DFT results

PBE+D3(BJ) predicts that the (010) surface of InTe in C2/m (4.5 Å film) has an electron affinity (EA) of 4.30 eV.